Simulation summary

Q: What does r2SCAN on HSE06 geometries give for a ruthenium atom occupying a zirconium lattice site in m-ZrO2 (charge -1, spin 1/2, about C1 symmetry, nucleus: Zr with 7 O at 2.05 to 2.29 Å, 3.33 Å from the atom with the most spin) (remark: hardly checked against measurements for such a metal; the isotropic part lacks core polarization; in a test radical the isotropic part was over 25% off the all-electron value)?
A: The b(⁹¹Zr) (axial hf coupling, A∥ = a + 2b) is -0.74 MHz.

Task: estimate the DD-PBE0 on HSE06 geometries result for a tungsten atom occupying a hafnium lattice site in HfZrO4 [Pc, No. 7] (polar orthorhombic phase, Hf and Zr in alternate (001) planes, charge -1, spin 3/2, about C1 symmetry, nucleus: Zr with 7 O at 2.05 to 2.29 Å, 3.42 Å from the atom with the most spin) (remark: hardly checked against measurements for such a metal; the isotropic part lacks core polarization).
Answer: b(⁹¹Zr) (axial hf coupling, A∥ = a + 2b) -0.28 MHz